Computed values

Formula	Space group	System	Functional	Remark	Result
triclinic Ir4LaMo11	P1	pair in the far arrangement	DFT-HSE06	doubtful: it includes the strain energy of another functional's geometry	pairwise interaction energy ΔE_int (positive = repulsive) -0.937 eV
monoclinic Bi5S4SbTe5	Cm	-	SG4	doubtful: it includes the strain energy of another functional's geometry	E_form -0.2 eV/atom
HfZrGe2As2	P4mm	neutral Zr-on-Hf antisite, 24-atom cell	HSE12	-	electronic DOS in a window of about ±0.4 eV centered on the Fermi energy 0.237 states/eV per atom
tetragonal Cu2S4SiSr	I-42m	(1 0 0) facet, 9.2 Å thick	DFT-r2SCAN	-	surface formation energy 0.4 J m-2
cubic F6K2Ni	Fm-3m	(1 1 0) facet, 11.4 Å thick	DFT-PBEsol	-	IP 7.9 eV
tetragonal CoPt8	I4/mmm	-	MACE-MPA-0 (machine-learned potential)	-	mean atomic volume 15 Å³/atom
tetragonal GaMoO4	I4_1md	-	DFT-r2SCAN	-	E_form -2.1 eV/atom
USbTe	P4/nmm	neutral Sb vacancy, 24-atom cell, from the pure elements	MACE-MPA-0 (machine-learned potential)	-	E_f 1.3 eV
Ga4ScTa2	-	slab cut parallel to the (101) plane, thickness ≈ 13 Å, indices referred to the ordered cell, Al substituted for the outermost Ga	DFT-PBEsol	-	electronic DOS in a window of about ±0.2 eV centered on the Fermi energy 0.672 states/eV per atom
tetragonal Au2TaZr2	I4/mmm	-	DFT-r2SCAN	-	D_calc 12.93 g/cm^3; average nearest-neighbor distance 2.907 Å; average nearest-neighbor distance around Zr (CN = 14) 3.141 Å
monoclinic Mg3Se2Te	Cm	-	DFT-PBEsol	-	mean atomic volume 28 Å³/atom
PbSe2	I4/mcm	(100) surface, 12.8 Å film	HISS+SOC	-	IP 5.3 eV
trigonal HgSe3TeZn3	P3m1	Bi_Te, sublattice concentration 1/4	vdW-DF2	doubtful: it includes the strain energy of another functional's geometry	energy of substitution 0.7 eV
SrAu2ZnGa	I-4m2	In substituting for Ga, 1 in 5	OFR2	doubtful: it includes the strain energy of another functional's geometry	energy of substitution 0.1 eV
tetragonal Na2PS4Tl	I-42m	(1 0 0) facet, 10.6 Å thick	SOGGA	-	electron affinity χ 3.0 eV
monoclinic La2MgO6Ti	P2_1/c	C_O (site 3 of 3), sublattice concentration 1/24	SCAN+rVV10	-	net μ_spin per cell 2 μ_B; largest on-site spin moment 0.740 μ_B
Mg2Pd3Sn3	P63/mcm	(11-20) surface, 7.9 Å film	DFT-HSE06	-	calculated band gap 0.0 eV
orthorhombic MnPdPt3Zn3	Pmmm	-	r2SCAN+rVV10	-	E_form -0.6 eV/atom
orthorhombic Na2PtS2	Immm	-	PET-OMat-S+D3(BJ) (machine-learned potential)	-	Hill-averaged shear modulus GH 13.86 GPa; Young's modulus E in the Hill approximation 38.09 GPa; Poisson's ratio νH in the Hill approximation 0.374; longitudinal wave velocity of the polycrystalline aggregate 3.603 km/s; polycrystalline shear wave velocity 1.617 km/s; Debye temperature derived from elastic moduli 203.1 K
hexagonal Ca4Cl6O	P6_3mc	N_O, sublattice concentration 1/4	DFT-r2SCAN	doubtful	largest on-site spin moment 0.795 μ_B
tetragonal HfIn4Zr5	P4/mmm	(1 1 0) facet, 4.4 Å thick	r2SCAN+SOC	doubtful: it includes the strain energy of another functional's geometry	surface formation energy 1.4 J m-2
trigonal Cd2MgSTe2	P3m1	Hg_Cd (next to 3 S and 1 Te), sublattice concentration 1/8	DFT-HSE06	-	calculated largest energy gap near the Fermi level 1.083 eV; calculated HOMO-LUMO gap 1.083 eV
orthorhombic AsMgPSn	I2_12_12_1	Bi_Sn, sublattice concentration 1/8	LAK	-	calculated largest energy gap near the Fermi level 0.597 eV; calculated HOMO-LUMO gap 0.000 eV
Co2Pt7	Fmmm	-	DFT-r2SCAN	-	E_form -0.1 eV/atom